First-principles data

[hybrid DFT (HSE06)] ordered Hf₀.₅Zr₀.₅O₂ in Pc, No. 7, N–vacancy complex (N(O)–V(O)), polar orthorhombic phase, Hf and Zr in alternate (001) planes, charge 0, spin 1/2, on the O site with 1 Hf and 2 Zr at a mean 2.11 Å and the O site with 2 Hf and 2 Zr at a mean 2.19 Å, about C1 symmetry, nucleus: Zr with 5 O at 2.04 to 2.26 Å and 1 N at 2.07 Å, 3.93 Å from the atom with the most spin: f-electron spin density integrated over the atomic PAW sphere = 0.001 electrons
[hybrid DFT (HSE06)] GaN (gallium nitride), substitutional Sb impurity at the N site (Sb(N)), charge +2, spin 1, about C1 symmetry, nucleus: Sb with 4 Ga at 2.44 to 2.55 Å, part of the defect and with the most spin (remark: the ground state is unsure): f-electron spin density integrated over the atomic PAW sphere = 0.001 electrons
[hybrid DFT (HSE06)] monoclinic zirconia, C in an interstitial position (Cᵢ), charge +1, spin 1/2, about C1 symmetry, nucleus: Zr with 7 O at 2.08 to 2.24 Å and 1 C at 2.39 Å, 2.39 Å from the atom with the most spin (remark: this charge is never the stable one): f-electron spin density integrated over the atomic PAW sphere = 0.002 electrons